calcium zinc sulfide CaZn2S3 in C2/m by GGA-PBEsol → bulk modulus B0 79 GPa
Pb3F4Br2 in P-3m1 by SevenNet-l3i5 (machine-learned potential) → bulk modulus B0 10 GPa
InTaP2O8 in C2/m by SevenNet-0 (machine-learned potential) → bulk modulus B0 32 GPa
platinum nickel silicide PtNi2Si4 in R-3m by GGA-PBEsol → bulk modulus B0 180 GPa